Calculated properties

| Crystal | Space group | Functional | Density [g/cm³] | Energy above competing phases [meV/atom] | Cohesive energy [eV/atom] |
|---|---|---|---|---|---|
| NbNCl$_{2}$ | No. 44 | r2SCAN+rVV10 | 3.47 | 294 | 4.66 |
| RbSbO$_{2}$ | No. 15 | r2SCAN+rVV10 | 4.90 | -41 | 3.98 |